Simulation summary

- Ga₁₀Os₃Tm₂ (P4/mbm): r2SCAN Drude plasma energy ħΩ_p 1.34 eV, Fermi velocity vF (rms) 2.46 ×10⁵ m/s, interconnect figure of merit ρλ 75.2 ×10⁻¹⁶ Ω m², min. plasma freq. 1.32 eV, largest intraband plasma frequency 1.34 eV, ρλ product along the best axis 74.0 ×10⁻¹⁶ Ω m²